When InGa2N3 (space group Cm) (+2% biaxial strain in the (100) plane) is calculated with PBE, the longest distance from N to its first shell of neighbours is 2.231 Å and the strain normal to the (100) plane is -1.547 %. We ran PBE on Hf3Zr4N7 (space group C2/m) (+3% biaxial strain in the (100) plane) and found that its longest distance from N to its first shell of neighbours is 2.379 Å and its strain normal to the (100) plane is -2.208 %. When Ti₂CN (space group Pmm2) (-1.2% (100) biaxial strain) is calculated with PBE, the longest distance from N to its first shell of neighbours is 2.174 Å and the strain normal to the (100) plane is 0.377 %. We ran PBEsol on YScGaN3 (space group Cm) (+3% biaxial strain in the (001) plane) and found that its longest distance from N to its first shell of neighbours is 2.638 Å and its strain normal to the (001) plane is -2.258 %. When ordered Ga₀.₂₅In₀.₇₅N (space group Pm) (+1% (001) biaxial strain) is calculated with PBE, the longest distance from N to its first shell of neighbours is 2.229 Å and the strain normal to the (001) plane is -0.790 %. We ran PBEsol on AlSc₅N₆ (space group C2/m) (-0.5% (001) biaxial strain) and found that its longest distance from N to its first shell of neighbours is 2.249 Å and its strain normal to the (001) plane is 0.314 %. We ran PBEsol on ordered Ge₁.₅Si₁.₅N₄ (space group Pm) (+2% (010) biaxial strain) and found that its longest distance from N to its first shell of neighbours is 1.899 Å and its strain normal to the (010) plane is -0.781 %. When CaBaNI (space group Pmm2) (under 2 GPa) is calculated with PBEsol, the longest distance from N to its first shell of neighbours is 2.496 Å and the change in volume is -5.727 %. When YSc3InN5 (space group Imm2) is calculated with r2SCAN, the longest distance from N to its first shell of neighbours is 2.389 Å. When Ti₂Zr₃HfN₆ (space group Amm2) (-1.5% (001) biaxial strain) is calculated with r2SCAN, the longest distance from N to its first shell of neighbours is 2.394 Å and the strain normal to the (001) plane is 0.785 %. When GeSi₂N₄ (space group Pm) (uniaxially strained by -1.6% along [100]) is calculated with PBEsol, the longest distance from N to its first shell of neighbours is 1.831 Å. When Ta2Nb3C2N3 (space group Amm2) is calculated with r2SCAN, the longest distance from N to its first shell of neighbours is 2.254 Å. When Y3Sc4GaN8 (space group Pmmm) is calculated with PBEsol, the longest distance from N to its first shell of neighbours is 2.384 Å. When W₂Hf₂N₅ (space group C2/m) (+3% (001) biaxial strain) is calculated with LDA, the longest distance from N to its first shell of neighbours is 2.258 Å and the strain normal to the (001) plane is -2.062 %. When AlB2N3 (space group C2/m) (at 0.5 GPa) is calculated with r²SCAN+rVV10, the longest distance from N to its first shell of neighbours is 1.509 Å and the change in volume is -1.366 %. We ran PBEsol on MgGeN₂ (space group P2₁/c) (-2% (010) biaxial strain) and found that its longest distance from N to its first shell of neighbours is 2.116 Å and its strain normal to the (010) plane is 2.192 %.